Simulation summary

* melt-quenched amorphous InGaZnO4 (quench rate 270 K/ps), Ga atom (bonded to 4 O; 2.46 Å from the defect) at interstitial H (charge -1; as a hydroxyl; nearest metals Ga at 2.5 Å, In at 2.7 Å, Zn at 3.0 Å, In at 3.4 Å and In at 3.5 Å): LAK on r2SCAN geometries (remark: such values missed their lab check; a learned potential made the glass; it may ionize in a larger cell; metals trap two of the electrons, and in HSE06 such forms are almost never as stable as charge +1) ⁷¹Ga quadrupole coupling C_Q (eQV_zz/h) -15.2 MHz
* amorphous In-Ga-Zn oxide (In:Ga:Zn = 1:3:2), Ga atom (neighbours O at 1.83, 1.83, 1.92 and 2.02 Å; nearest metal Zn at 2.89 Å; 2.49 Å from the defect) at an O vacancy (charge +2; the missing O was bonded to 1 In and 3 Ga; nearest metals Ga at 2.2 Å, In at 2.3 Å, Ga at 2.5 Å, Ga at 2.6 Å and Ga at 3.0 Å): DFT (r2SCAN) (remark: such values missed their lab check; a learned potential made the glass; the sign means little, as η is near 1) ⁷¹Ga quadrupole coupling C_Q (eQV_zz/h) 31.2 MHz, electric-field-gradient (EFG) asymmetry η 0.94